DFT results

Calculations on a (001) slab of Au2Al intermetallic in No. 62 (Au termination above Au and Al) with r2SCAN yield a tensile surface stress averaged over directions of 2.3 N/m.

Calculations on a zinc-blende CoN(110) slab (CoN termination above CoN) with r2SCAN yield an outer atoms move out from slab middle (N) of 0.01 Å and an outer atoms move out from slab middle (Co) of -0.23 Å.